Relaxed structures from a DFT study of a Si dangling bond (backed by two C and one O) near the interface of SiO2 on 3C-SiC(001)

They can include metastable forms and reference structures, such as a clean host or a free molecule. Learned potentials proposed many of the starting structures, and made any amorphous part.

A periodic cell (C156H7O146Si230, charge -1), relaxed in HSE06:
539
Lattice="11.1075 11.1075 0 -11.1075 11.1075 0 -0.1106 0.0159 25.7535" pbc="T T T"
O -0.935 1.265 0.017
O -6.197 9.189 0.044
O 0.662 10.069 0.022
O -7.671 11.359 0.033
O 3.454 11.366 0.03
O -0.916 12.37 0.019
O -5.089 13.099 0.037
O 4.435 15.593 -0.003
O -1.64 19.096 0.042
O 0.632 21.169 0.033
O -1.771 8.15 0.125
O 4.941 9.177 0.054
Si 0.543 4.44 0.484
Si 3.573 5.633 0.481
Si 0.577 15.484 0.523
Si 3.511 16.825 0.52
Si -3.224 4.899 0.57
Si -5.341 7.943 0.639
Si 5.786 7.911 0.62
Si 8.607 9.243 0.62
Si -2.697 9.531 0.608
Si -3.201 15.966 0.577
Si -8.398 12.647 0.697
Si 2.715 12.654 0.695
Si -1.723 2.452 0.84
Si -0.96 6.962 0.819
Si 1.469 8.859 0.782
Si 6.669 12.111 0.78
Si -5.858 14.313 0.804
Si 1.479 19.976 0.788
Si -6.908 10.292 0.947
Si 4.196 10.279 0.929
Si -0.116 11.211 0.854
Si 10.986 11.22 0.85
Si -4.248 11.831 0.857
Si -1.714 13.532 0.869
Si 5.155 14.464 0.854
Si -0.875 17.955 0.863
C 2.079 5.064 1.536
C -6.506 6.838 1.639
C 4.634 6.799 1.611
C 2.072 16.173 1.584
C -3.956 8.579 1.721
C 7.204 8.56 1.691
C -4.616 15.359 1.734
C -0.461 3.45 1.768
C -2.211 5.96 1.768
C 0.374 7.775 1.823
C -1.388 10.298 1.827
C 9.701 10.262 1.799
C -9.845 12.044 1.794
C 1.278 12.043 1.794
C -7.265 13.6 1.824
C 3.822 13.628 1.845
C -0.447 14.533 1.798
C 6.468 15.407 1.753
C -2.186 17.034 1.786
C 0.397 18.865 1.84
C -8.246 9.44 1.896
C 2.872 9.43 1.882
C 5.508 11.147 1.9
C -3.019 12.809 1.941
C 8.044 12.795 1.869
C -5.632 11.123 1.965
Si 2.932 3.827 2.776
Si -5.578 5.59 2.785
Si 1.261 6.409 2.757
Si -3.096 7.276 2.796
Si -7.355 8.093 2.844
Si 3.762 8.069 2.812
Si 2.921 14.947 2.815
Si -5.562 16.654 2.759
Si 1.269 17.507 2.8
Si -3.074 18.347 2.814
Si 0.415 2.207 2.866
Si -1.329 4.717 2.865
Si -0.527 9.017 2.893
Si -4.756 9.817 2.909
Si 6.383 9.827 2.873
Si -9.044 10.742 2.948
Si 2.068 10.732 2.939
Si 8.877 11.518 2.917
Si 0.425 13.295 2.891
Si -3.842 14.11 2.924
Si 7.249 14.129 2.91
Si -1.318 15.792 2.898
Si -0.513 20.106 2.911
Si -2.196 11.53 2.955
Si -6.451 12.391 2.978
Si 4.657 12.402 2.97
C -0.896 1.306 3.941
C 4.228 4.71 3.868
C -0.023 5.573 3.907
C -4.345 6.434 3.932
C 2.514 7.228 3.913
C -1.801 8.115 3.935
C 5.068 8.945 3.912
C 4.226 15.829 3.888
C -0.022 16.673 3.932
C -4.339 17.52 3.918
C 2.51 18.341 3.941
C -1.795 19.212 3.942
C 1.679 3.032 3.956
C -2.588 3.869 3.983
C -6.061 8.946 3.96
C 0.778 9.861 3.985
C -3.478 10.664 4.016
C 7.627 10.663 4.003
C -7.762 11.56 4.038
C 3.363 11.553 4.02
C -0.87 12.415 3.986
C -5.16 13.277 4.006
C 5.948 13.28 3.997
C 1.682 14.135 3.981
C -2.584 14.974 4.013
C 0.768 20.97 3.987
Si -1.744 2.581 5.045
Si 0.814 4.303 5.024
Si -3.471 5.159 5.026
Si 3.376 5.971 4.996
Si -0.906 6.848 5
Si -5.193 7.691 5.04
Si 5.92 7.684 5.017
Si 1.654 8.54 5.007
Si 4.222 10.237 5.037
Si -6.037 14.557 5.026
Si 5.072 14.564 5.032
Si 0.816 15.404 5.049
Si -3.467 16.258 5.038
Si 3.375 17.086 5.021
Si -0.904 17.946 5.02
Si 1.648 19.653 5.024
Si -2.624 9.386 5.058
Si 8.483 9.384 5.056
Si -6.898 10.246 5.055
Si -0.049 11.133 5.071
Si 11.043 11.142 5.057
Si -4.321 11.968 5.066
Si 6.786 11.971 5.061
Si 2.516 12.847 5.073
Si -8.603 12.854 5.069
Si -1.737 13.684 5.067
C -0.464 3.441 6.13
C 2.094 5.143 6.115
C -2.18 5.999 6.118
C -6.471 6.839 6.128
C 4.638 6.839 6.106
C 0.373 7.697 6.101
C -3.907 8.538 6.144
C 7.199 8.535 6.133
C -8.188 9.4 6.132
C 2.933 9.394 6.116
C -1.332 10.255 6.133
C 9.769 10.259 6.127
C -5.613 11.109 6.144
C 5.5 11.105 6.134
C -9.891 11.993 6.147
C -3.029 12.823 6.138
C 8.079 12.826 6.127
C -7.314 13.703 6.138
C 3.802 13.7 6.141
C -4.756 15.408 6.119
C 6.356 15.41 6.118
C 2.095 16.25 6.131
C -2.183 17.107 6.13
C 0.369 18.806 6.113
C 1.236 11.986 6.155
C -0.46 14.548 6.152
Si 0.373 2.159 7.23
Si 2.936 3.867 7.213
Si -1.33 4.72 7.209
Si 5.494 5.571 7.198
Si 1.23 6.424 7.192
Si -3.034 7.271 7.218
Si -7.33 8.124 7.209
Si 3.783 8.119 7.198
Si -0.469 8.979 7.199
Si -4.75 9.829 7.221
Si 6.358 9.826 7.216
Si -9.038 10.696 7.216
Si 2.083 10.688 7.214
Si -2.18 11.536 7.21
Si 8.925 11.54 7.207
Si -6.463 12.404 7.213
Si 4.65 12.4 7.213
Si 0.382 13.261 7.237
Si -3.894 14.114 7.193
Si 7.216 14.116 7.191
Si 2.94 14.972 7.221
Si -1.33 15.826 7.222
Si 5.496 16.678 7.205
Si 1.229 17.533 7.204
Si -3.037 18.379 7.221
Si -0.475 20.091 7.204
C -0.911 1.282 8.302
C 1.657 3.019 8.317
C -2.614 3.849 8.291
C 4.214 4.725 8.291
C -0.043 5.578 8.3
C -4.33 6.409 8.294
C 2.492 7.286 8.289
C -1.736 8.131 8.302
C -6.047 8.979 8.302
C 5.062 8.976 8.296
C 0.797 9.835 8.302
C -3.448 10.681 8.298
C 7.658 10.681 8.294
C 3.358 11.55 8.309
C -7.758 11.555 8.309
C -0.906 12.385 8.305
C -5.165 13.259 8.283
C 5.947 13.257 8.281
C 1.663 14.124 8.323
C -2.617 14.955 8.295
C 4.218 15.829 8.296
C -0.044 16.687 8.31
C -4.334 17.518 8.292
C 2.489 18.396 8.298
C -1.74 19.243 8.304
C 0.789 20.948 8.305
Si -1.763 2.557 9.377
Si 0.8 4.3 9.397
Si -3.477 5.125 9.369
Si 3.341 6.006 9.361
Si -0.883 6.861 9.396
Si -5.184 7.693 9.369
Si 5.923 7.692 9.368
Si 1.639 8.561 9.393
Si -2.578 9.412 9.391
Si 8.527 9.415 9.393
Si -6.904 10.265 9.381
Si 4.208 10.261 9.381
Si -0.062 11.106 9.4
Si 11.04 11.111 9.403
Si -4.295 11.973 9.356
Si 6.814 11.973 9.357
Si -8.605 12.844 9.401
Si 2.509 12.84 9.403
Si -1.762 13.662 9.377
Si -6.025 14.545 9.354
Si 5.086 14.543 9.357
Si 0.803 15.407 9.401
Si -3.48 16.233 9.369
Si 3.342 17.113 9.365
Si -0.886 17.972 9.401
Si 1.634 19.673 9.397
C -2.183 5.981 10.423
C -6.496 6.847 10.443
C 4.61 6.846 10.442
C -3.865 8.534 10.424
C 7.241 8.534 10.425
C -5.584 11.131 10.407
C 5.526 11.129 10.408
C -2.186 17.09 10.424
C -0.49 3.41 10.458
C 2.071 5.192 10.482
C 0.384 7.737 10.534
C -8.209 9.415 10.489
C 2.902 9.412 10.487
C -1.313 10.257 10.545
C 9.791 10.26 10.548
C -9.915 11.98 10.48
C 1.197 11.976 10.479
C -3.016 12.794 10.482
C 8.092 12.795 10.483
C -7.292 13.723 10.455
C 3.82 13.721 10.457
C -0.489 14.517 10.458
C -4.757 15.365 10.468
C 6.354 15.364 10.469
C 2.072 16.299 10.485
C 0.381 18.847 10.537
Si -4.724 9.831 11.443
Si 6.384 9.83 11.446
Si 2.95 3.922 11.529
Si -1.364 4.691 11.494
Si 5.47 5.568 11.504
Si -3.018 7.246 11.509
Si -7.348 8.116 11.546
Si 3.762 8.114 11.546
Si -6.416 12.416 11.485
Si 4.694 12.414 11.486
Si -3.878 14.059 11.548
Si 2.952 15.029 11.529
Si -1.364 15.799 11.493
Si 5.471 16.676 11.504
Si -3.019 18.353 11.511
Si 0.354 2.153 11.578
Si 1.216 6.455 11.63
Si -9.058 10.724 11.565
Si 2.053 10.721 11.562
Si -2.168 11.541 11.643
Si 8.938 11.543 11.648
Si 0.357 13.258 11.575
Si 7.23 14.06 11.551
Si 1.216 17.564 11.631
Si -0.464 8.991 11.686
Si -0.467 20.101 11.69
C -4.342 6.414 12.521
C -6.011 9.002 12.479
C 5.097 9.001 12.48
C -7.712 11.596 12.513
C 3.398 11.594 12.512
C 1.697 14.133 12.548
C -4.343 17.521 12.522
C 1.695 3.027 12.551
C -2.638 3.847 12.606
C -0.119 5.543 12.577
C -3.486 10.616 12.61
C 7.621 10.616 12.614
C -2.639 14.954 12.602
C -0.12 16.65 12.577
C 4.205 4.767 12.673
C -1.759 8.041 12.72
C -5.13 13.199 12.669
C 5.979 13.199 12.671
C 4.205 15.875 12.673
C -1.761 19.149 12.721
C -0.929 1.337 12.829
C 2.498 7.29 12.816
C 0.803 9.923 12.816
C -0.927 12.442 12.822
C 2.496 18.4 12.817
C 0.799 21.033 12.821
Si -5.126 7.758 13.518
Si 5.982 7.757 13.521
Si -6.866 10.288 13.49
Si 4.243 10.287 13.491
Si 0.778 4.267 13.574
Si -3.624 5.078 13.596
Si -8.439 12.933 13.582
Si 2.67 12.932 13.58
Si -6.024 14.539 13.638
Si 5.083 14.539 13.639
Si 0.779 15.373 13.572
Si -3.624 16.184 13.595
Si -2.75 9.277 13.728
Si 8.357 9.276 13.73
Si -4.481 11.73 13.708
Si 6.626 11.73 13.712
Si -1.683 2.806 13.83
Si -1.157 6.557 13.755
Si -1.682 13.912 13.823
Si -1.158 17.665 13.755
Si 3.615 6.14 13.88
Si 1.862 8.768 13.855
Si 0.202 11.384 13.946
Si 3.613 17.251 13.879
Si 1.859 19.878 13.858
Si 0.199 0.279 13.954
O -0.36 3.517 14.435
O -2.481 5.852 14.438
O -6.234 7.037 14.406
O 4.873 7.038 14.408
O -4.017 8.503 14.443
O 7.091 8.501 14.444
O -7.933 9.545 14.414
O 3.176 9.544 14.414
O -5.782 11.034 14.398
O 5.325 11.034 14.4
O -7.249 13.733 14.409
O 3.859 13.732 14.409
O -0.359 14.622 14.43
O -4.83 15.388 14.408
O 6.277 15.389 14.409
O -2.481 16.958 14.437
H 1.706 4.903 14.469
O -9.556 12.176 14.464
O 1.554 12.174 14.459
H 1.706 16.007 14.468
H -1.901 9.781 14.795
H 9.207 9.782 14.796
O -3.588 11.731 15.049
O -0.255 6.587 15.086
O 7.517 11.734 15.054
O -0.259 17.7 15.087
O -2.551 2.803 15.223
O -2.551 13.908 15.215
O 1.177 8.582 15.303
O 1.174 19.694 15.308
O 3.224 5.706 15.399
O -0.434 11.172 15.441
O 3.216 16.824 15.398
O 10.672 11.176 15.453
Si 0.451 7.484 16.203
Si -3.209 12.79 16.187
Si 7.893 12.792 16.193
Si 0.444 18.596 16.207
H -5.09 9.522 16.81
Si -0.549 0.761 16.922
O 2.099 4.061 16.938
Si 2.67 5.566 16.899
H 5.947 9.572 16.933
Si -0.538 11.868 16.909
O 2.101 15.173 16.937
Si 2.665 16.68 16.898
O 0.215 2.18 16.972
O -4.525 13.174 17.027
O 6.578 13.167 17.04
O 0.219 13.292 16.954
O 1.466 6.625 17.105
O -0.632 8.157 17.149
O 1.457 17.735 17.109
O -2.107 12.173 17.169
O 8.99 12.174 17.18
O -0.642 19.265 17.154
O -5.122 9.523 17.767
Si 1.183 14.216 17.842
Si 1.185 3.107 17.851
O 5.967 9.564 17.891
O -5.386 15.375 17.976
O 5.701 15.357 17.986
O 3.717 5.855 18.095
O -4.993 6.881 18.131
O -0.022 10.917 18.103
O 3.714 16.972 18.09
O -0.057 22.024 18.125
O 6.094 6.917 18.185
O -2.843 8.306 18.397
Si -5.019 13.865 18.405
Si 6.081 13.854 18.419
O -2.851 19.426 18.418
Si 5.229 5.647 18.646
Si -1.323 7.87 18.574
Si -4.433 8.325 18.598
O -8.937 13.174 18.593
O 2.165 13.173 18.586
Si 5.227 16.752 18.635
Si -1.331 18.978 18.582
Si 6.675 8.345 18.674
O 0.35 4.087 18.83
O 0.339 15.195 18.817
O -1.255 6.283 18.903
O -1.272 17.388 18.903
O -6.308 13.132 19.102
O 4.792 13.12 19.115
O -3.73 13.905 19.376
O 7.366 13.899 19.397
O -0.572 8.847 19.645
Si -0.504 10.479 19.589
Si -0.512 21.58 19.617
Si -0.538 5.088 19.729
Si -7.809 13.282 19.733
Si 3.287 13.278 19.732
Si -0.545 16.193 19.722
O -0.576 19.947 19.658
O -2.007 11.017 19.806
O 9.095 10.994 19.897
O -4.726 8.573 20.166
O -5.657 16.614 20.242
O 5.441 16.638 20.233
O 6.434 8.578 20.258
O 3.132 14.753 20.347
O 3.156 3.649 20.351
O -1.63 4.12 20.427
O -1.629 15.223 20.429
Si -2.933 3.21 20.735
O -10.667 11.188 20.707
O 0.431 11.187 20.702
Si -2.924 14.296 20.722
O 0.393 5.906 20.768
O -4.457 11.11 20.818
O 0.386 17.016 20.756
O 2.038 8.209 20.918
O 6.658 11.121 20.907
O -8.259 12.283 20.926
O 2.841 12.273 20.92
O 2.029 19.322 20.895
O -6.829 9.736 21.101
Si -2.871 11.359 21.119
Si -5.221 9.714 21.198
O 4.299 9.728 21.151
Si 8.241 11.384 21.203
Si 5.903 9.719 21.276
O 2.914 5.89 21.468
Si 1.553 6.751 21.482
O -2.569 12.912 21.481
O 8.535 12.946 21.519
O 2.895 16.999 21.471
Si 1.54 17.869 21.468
O -3.894 4.092 21.655
Si 1.568 11.67 21.75
O -3.892 15.155 21.659
Si -5.167 16.116 21.702
Si 5.92 16.141 21.699
Si 3.227 4.355 21.795
Si -9.531 11.677 21.753
Si 3.21 15.463 21.789
Si -8.113 9.133 21.862
Si 2.997 9.129 21.888
O -2.397 10.323 22.283
O 4.707 15.295 22.349
O 8.705 10.396 22.425
O -6.389 15.3 22.37
O -8.975 10.353 22.473
O 2.126 10.351 22.478
O -4.841 6.267 22.638
O -4.779 17.355 22.622
O -4.776 9.418 22.723
O 6.34 9.446 22.818
O 0.984 1.583 22.895
O 2.166 3.814 22.853
O 0.995 12.681 22.9
O 2.154 14.926 22.855
O 1.165 6.948 23.048
O 1.136 18.092 23.029
O -7.666 8.196 23.101
O 3.447 8.203 23.132
O -2.901 7.78 23.33
Si -3.246 9.373 23.301
O -2.879 18.901 23.346
Si 7.87 9.38 23.383
Si 1.439 2.82 23.874
Si -4.007 6.745 23.92
Si 1.46 13.91 23.879
Si -3.97 17.83 23.916
Si 2.409 7.332 24.015
Si 2.378 18.478 23.998
O 3.104 6.075 24.706
O 3.006 17.221 24.742
O 0.388 3.661 24.783
O -3.425 5.567 24.837
O -3.07 9.961 24.77
O 0.413 14.707 24.826
O 6.103 7.378 24.94
O 8.074 9.863 24.912
O -3.395 16.669 24.854
O -5.032 7.38 24.967
O -8.711 13.46 25.068
O 2.456 13.46 25.052
O 1.929 19.332 25.235
O 1.937 8.14 25.274
H 7.059 11.347 25.439
O -2.609 3.568 25.73
O -0.284 5.835 25.72
O 5.764 13.327 25.744
O -2.565 14.657 25.735
O -6.723 15.498 25.736
O -0.222 16.875 25.727
